First-principles data

antiperovskite Sr3SnO (Pm-3m), -1.2% biaxial strain in the (001) plane; r²SCAN; ρ$_{calc}$: 4.930 g/cm^3; average distance from each atom to its closest neighbor: 2.763 angstrom; d$_{min}$(Sn–first shell): 3.596 angstrom; longest Sn bond length in the first coordination shell: 3.629 angstrom; out-of-plane strain normal to (001): 0.630 %; vs experiment: unstrained Sr3SnO (perovskite type, Pm-3m): density = 4.78 g/cm³
InSrSiH (P3m1); HSE; ρ$_{calc}$: 4.483 g/cm^3; average distance from each atom to its closest neighbor: 2.272 angstrom; cell parameter a: 4.391 angstrom; c-axis lattice parameter: 5.137 angstrom; average nearest-neighbor distance at the 3-coordinate Si site: 2.610 angstrom
intermetallic Zr$_{3}$Sn (P6$_{3}$/mmc); r²SCAN; ρ$_{calc}$: 7.299 g/cm^3; average distance from each atom to its closest neighbor: 3.136 angstrom; cell parameter a: 6.313 angstrom; c-axis lattice parameter: 5.172 angstrom; average nearest-neighbor distance at the 12-coordinate Zr site: 3.162 angstrom
TiGeO$_{4}$ (F-43m); r²SCAN; ρ$_{calc}$: 2.265 g/cm^3; average distance from each atom to its closest neighbor: 1.743 angstrom; mean Ti–neighbor distance (4 nearest neighbors): 1.796 angstrom; mean Ge–neighbor distance (4 nearest neighbors): 1.732 angstrom
RuCu (Pmma); r²SCAN; ρ$_{calc}$: 10.73 g/cm^3; average distance from each atom to its closest neighbor: 2.456 angstrom; cell parameter a: 4.210 angstrom; unit-cell parameter b: 2.633 angstrom; c-axis lattice parameter: 4.597 angstrom; average nearest-neighbor distance at the 12-coordinate Ru site: 2.628 angstrom
strontium lanthanum silver antimonide (SrLaAg$_{2}$Sb$_{2}$) (P-3m1); r²SCAN; ρ$_{calc}$: 6.793 g/cm^3; average distance from each atom to its closest neighbor: 2.966 angstrom; cell parameter a: 4.733 angstrom; c-axis lattice parameter: 8.643 angstrom; average nearest-neighbor distance at the 3-coordinate Ag site: 2.742 angstrom
SnGe3Se2STe (Pm); r2SCAN+rVV10; ρ$_{calc}$: 5.349 g/cm^3; average distance from each atom to its closest neighbor: 2.580 angstrom; cell parameter a: 4.752 angstrom; unit-cell parameter b: 3.901 angstrom; c-axis lattice parameter: 10.96 angstrom; cell angle beta (conventional cell): 90.82 °
Sr$_{2}$Ge$_{4}$Sb$_{3}$As (Cm); GGA-PBEsol; ρ$_{calc}$: 5.694 g/cm^3; average distance from each atom to its closest neighbor: 2.791 angstrom; cell parameter a: 17.55 angstrom; unit-cell parameter b: 4.190 angstrom; c-axis lattice parameter: 7.255 angstrom; cell angle beta (conventional cell): 97.94 °
zinc aluminum selenide (ZnAl$_{2}$Se$_{4}$) (P-42m); r²SCAN; ρ$_{calc}$: 4.317 g/cm^3; average distance from each atom to its closest neighbor: 2.417 angstrom; cell parameter a: 5.449 angstrom; c-axis lattice parameter: 5.638 angstrom; average nearest-neighbor distance at the 4-coordinate Al site: 2.410 angstrom; vs experiment: ZnAl2Se4 (I-4): density = 4.37 g/cm³ (direct experimental density, not x-ray)
calcium cadmium selenide (Ca$_{2}$CdSe$_{3}$) (Immm); r²SCAN; ρ$_{calc}$: 4.440 g/cm^3; average distance from each atom to its closest neighbor: 2.707 angstrom; cell parameter a: 3.947 angstrom; unit-cell parameter b: 5.064 angstrom; c-axis lattice parameter: 16.07 angstrom; average nearest-neighbor distance at the 2-coordinate Se site: 2.707 angstrom
intermetallic Co$_{2}$PdPt$_{5}$ (I4/mmm); r²SCAN; ρ$_{calc}$: 17.24 g/cm^3; average distance from each atom to its closest neighbor: 2.733 angstrom; cell parameter a: 5.465 angstrom; c-axis lattice parameter: 7.736 angstrom; mean Pt–neighbor distance (12 nearest neighbors): 2.733 angstrom; mean Pd–neighbor distance (12 nearest neighbors): 2.733 angstrom
intermetallic HfTaNbAu (F-43m); r²SCAN; ρ$_{calc}$: 14.72 g/cm^3; average distance from each atom to its closest neighbor: 2.876 angstrom; cell parameter a: 6.642 angstrom; average nearest-neighbor distance at the 8-coordinate Au site: 2.876 angstrom
MnFe2Si (Fm-3m), +0.8% biaxial strain in the (110) plane; GGA-PBEsol; ρ$_{calc}$: 7.615 g/cm^3; average distance from each atom to its closest neighbor: 2.386 angstrom; d$_{min}$(Mn–first shell): 2.389 angstrom; longest Mn bond length in the first coordination shell: 2.407 angstrom; out-of-plane strain normal to (110): -0.602 %
copper gallium nitride (Cu$_{6}$Ga$_{2}$N) (Fm-3m); r²SCAN; ρ$_{calc}$: 8.180 g/cm^3; average distance from each atom to its closest neighbor: 2.137 angstrom; cell parameter a: 7.572 angstrom; first-shell ⟨d⟩ at the Cu site: 1.983 angstrom
gallium scandium aluminum nitride (GaSc$_{3}$AlN$_{5}$) (P1); HSE; ρ$_{calc}$: 3.878 g/cm^3; average distance from each atom to its closest neighbor: 1.978 angstrom; cell parameter a: 4.702 angstrom; unit-cell parameter b: 5.717 angstrom; c-axis lattice parameter: 5.769 angstrom; mean Al–neighbor distance (4 nearest neighbors): 1.917 angstrom
intermetallic EuPd$_{2}$Pt$_{2}$Ag (Imm2); GGA-PBEsol; ρ$_{calc}$: 13.60 g/cm^3; average distance from each atom to its closest neighbor: 2.792 angstrom; cell parameter a: 5.291 angstrom; unit-cell parameter b: 5.305 angstrom; c-axis lattice parameter: 7.507 angstrom; average nearest-neighbor distance at the 16-coordinate Eu site: 3.143 angstrom